{"compound": "orthorhombic Mo2C", "method": "r2SCAN", "density ρ [g/cm^3]": 9.09, "E_compound − E_competing phases [meV atom⁻¹]": -27, "cohesive energy (E_coh) [eV/atom]": 6.42, "density of states at the Fermi level [per eV per atom]": 0.52, "experiment": "density = 9.18 g/cm³ (orthorhombic, 298 K); Mo2C (β, hexagonal, P63/mmc): cohesive energy = 7.18 eV per atom (atomization energy from thermochemical data at 298 K)"}
{"compound": "Sr3Cu2O5", "space_group": "No. 71", "method": "r2SCAN+U", "density ρ [g/cm^3]": 5.58, "E_compound − E_competing phases [meV atom⁻¹]": 4}
{"compound": "Zr2AlN MAX phase", "method": "r2SCAN", "density ρ [g/cm^3]": 5.65, "E_compound − E_competing phases [meV atom⁻¹]": 57, "cohesive energy (E_coh) [eV/atom]": 6.14, "density of states at the Fermi level [per eV per atom]": 0.37}
{"compound": "BaLaSe2", "space_group": "No. 166", "method": "PBEsol", "density ρ [g/cm^3]": 5.91, "E_compound − E_competing phases [meV atom⁻¹]": 24, "density of states at the Fermi level [per eV per atom]": 0.44}
{"compound": "Li2In3Ge3", "space_group": "No. 44", "method": "PBEsol", "density ρ [g/cm^3]": 5.27, "E_compound − E_competing phases [meV atom⁻¹]": 50, "density of states at the Fermi level [per eV per atom]": 0.27}
{"compound": "Rb4SnO4", "space_group": "No. 2", "method": "r2SCAN", "density ρ [g/cm^3]": 4.29, "E_compound − E_competing phases [meV atom⁻¹]": -77, "cohesive energy (E_coh) [eV/atom]": 3.58}
{"compound": "Pt2Al", "space_group": "Fm-3m", "method": "r2SCAN", "density ρ [g/cm^3]": 14.32, "E_compound − E_competing phases [meV atom⁻¹]": 36, "density of states at the Fermi level [per eV per atom]": 0.32}
{"compound": "Li2ZnZrSb8O16", "space_group": "C222", "method": "r2SCAN+rVV10", "density ρ [g/cm^3]": 5.43, "cohesive energy (E_coh) [eV/atom]": 4.61}
{"compound": "Hf14Zr2C9", "space_group": "No. 156", "method": "PBEsol", "density ρ [g/cm^3]": 12.05, "E_compound − E_competing phases [meV atom⁻¹]": 47, "density of states at the Fermi level [per eV per atom]": 0.43}
{"compound": "BiMg2GaO6", "space_group": "No. 146", "method": "r2SCAN", "density ρ [g/cm^3]": 6.43, "E_compound − E_competing phases [meV atom⁻¹]": 36, "cohesive energy (E_coh) [eV/atom]": 4.59}
{"compound": "Cu2Ta3NbO11", "space_group": "No. 9", "method": "r2SCAN+U", "density ρ [g/cm^3]": 7.45, "E_compound − E_competing phases [meV atom⁻¹]": 29}
{"compound": "Cu3ZnS4", "space_group": "P-43m", "method": "r2SCAN", "density ρ [g/cm^3]": 4.48, "E_compound − E_competing phases [meV atom⁻¹]": 45, "cohesive energy (E_coh) [eV/atom]": 3.54, "density of states at the Fermi level [per eV per atom]": 0.72}
{"compound": "Hg3V2O6", "space_group": "No. 2", "method": "r2SCAN", "density ρ [g/cm^3]": 7.90, "E_compound − E_competing phases [meV atom⁻¹]": 24, "cohesive energy (E_coh) [eV/atom]": 4.21}
{"compound": "2H-LiNbSe2", "space_group": "P63/mmc", "method": "r2SCAN+rVV10", "density ρ [g/cm^3]": 5.96, "E_compound − E_competing phases [meV atom⁻¹]": -33, "cohesive energy (E_coh) [eV/atom]": 4.70}
{"compound": "Mg3NbN3F", "space_group": "R3m", "method": "r2SCAN", "density ρ [g/cm^3]": 4.31, "E_compound − E_competing phases [meV atom⁻¹]": 115, "cohesive energy (E_coh) [eV/atom]": 4.90, "density of states at the Fermi level [per eV per atom]": 0.24}
{"compound": "LuScTe2", "space_group": "No. 164", "method": "r2SCAN", "density ρ [g/cm^3]": 7.38, "E_compound − E_competing phases [meV atom⁻¹]": 13, "cohesive energy (E_coh) [eV/atom]": 4.54, "density of states at the Fermi level [per eV per atom]": 0.61}
{"compound": "Sr2AuO3", "space_group": "No. 71", "method": "r2SCAN", "density ρ [g/cm^3]": 7.27, "E_compound − E_competing phases [meV atom⁻¹]": 81, "cohesive energy (E_coh) [eV/atom]": 4.67, "density of states at the Fermi level [per eV per atom]": 0.07}
{"compound": "DyHgGa", "space_group": "No. 186", "method": "PBEsol", "density ρ [g/cm^3]": 11.21, "density of states at the Fermi level [per eV per atom]": 0.14}
{"compound": "Fe2NiPt", "space_group": "No. 123", "method": "r2SCAN", "density ρ [g/cm^3]": 12.06, "E_compound − E_competing phases [meV atom⁻¹]": -13, "cohesive energy (E_coh) [eV/atom]": 5.15, "density of states at the Fermi level [per eV per atom]": 0.63}
{"compound": "zinc-blende MnSe", "method": "r2SCAN", "density ρ [g/cm^3]": 4.47, "E_compound − E_competing phases [meV atom⁻¹]": -204, "cohesive energy (E_coh) [eV/atom]": 3.82, "experiment": "MnSe (cubic, Fm-3m): density = 5.59 g/cm³ (288 K); MnSe (α, Fm-3m): cohesive energy = 697.9 kJ/mol (0 K, mass spectrometry)"}
{"compound": "Na2CuAsS4", "space_group": "No. 7", "method": "r2SCAN+rVV10", "density ρ [g/cm^3]": 3.01, "E_compound − E_competing phases [meV atom⁻¹]": 48, "cohesive energy (E_coh) [eV/atom]": 3.40}
{"compound": "La4Pt3", "space_group": "No. 167", "method": "r2SCAN", "density ρ [g/cm^3]": 9.70, "E_compound − E_competing phases [meV atom⁻¹]": -6, "cohesive energy (E_coh) [eV/atom]": 5.81, "density of states at the Fermi level [per eV per atom]": 0.82}
{"compound": "Ca2YNi", "space_group": "No. 63", "method": "r2SCAN", "density ρ [g/cm^3]": 3.05, "E_compound − E_competing phases [meV atom⁻¹]": 18, "cohesive energy (E_coh) [eV/atom]": 3.40, "density of states at the Fermi level [per eV per atom]": 0.76}
{"compound": "Sc2AsS", "space_group": "R-3m", "method": "r2SCAN", "density ρ [g/cm^3]": 4.27, "E_compound − E_competing phases [meV atom⁻¹]": 6, "cohesive energy (E_coh) [eV/atom]": 5.34, "density of states at the Fermi level [per eV per atom]": 0.37}
{"compound": "Na2SnS3", "space_group": "No. 12", "method": "r2SCAN", "density ρ [g/cm^3]": 3.40, "E_compound − E_competing phases [meV atom⁻¹]": -41, "cohesive energy (E_coh) [eV/atom]": 3.41, "experiment": "Na2SnS3 (α (low-temperature), monoclinic, C2/c): density = 3.43 g/cm³ (calculated from X-ray cell)"}
{"compound": "Mg3MnO4", "space_group": "No. 221", "method": "r2SCAN+U", "density ρ [g/cm^3]": 4.05, "E_compound − E_competing phases [meV atom⁻¹]": 31}
{"compound": "Ti11Ge4Si", "space_group": "I422", "method": "r2SCAN", "density ρ [g/cm^3]": 5.45, "cohesive energy (E_coh) [eV/atom]": 5.04, "density of states at the Fermi level [per eV per atom]": 1.019}
{"compound": "Tm2Te3", "space_group": "No. 70", "method": "r2SCAN+rVV10", "density ρ [g/cm^3]": 7.25, "E_compound − E_competing phases [meV atom⁻¹]": -73}
{"compound": "Cs8Sb", "space_group": "No. 87", "method": "r2SCAN", "density ρ [g/cm^3]": 2.17, "E_compound − E_competing phases [meV atom⁻¹]": 72, "cohesive energy (E_coh) [eV/atom]": 1.05, "density of states at the Fermi level [per eV per atom]": 0.71}
{"compound": "Sb4As2Te3", "space_group": "No. 164", "method": "r2SCAN+D4", "density ρ [g/cm^3]": 6.50, "E_compound − E_competing phases [meV atom⁻¹]": 43, "density of states at the Fermi level [per eV per atom]": 0.02}
{"compound": "AlCr(BO3)2", "space_group": "No. 12", "method": "r2SCAN", "density ρ [g/cm^3]": 3.77, "E_compound − E_competing phases [meV atom⁻¹]": 55, "cohesive energy (E_coh) [eV/atom]": 6.34}
{"compound": "CaV2O4", "space_group": "No. 13", "method": "r2SCAN+U", "density ρ [g/cm^3]": 4.08, "E_compound − E_competing phases [meV atom⁻¹]": 23}